First-principles data

When zinc-blende CdTe (F-43m) (at 4 GPa) is calculated with GGA-PBE, the calculated band gap is 0.83 eV. Experiment gives CdTe (sphalerite, F-43m) at ambient pressure a band gap of 1.5 eV (at Γ).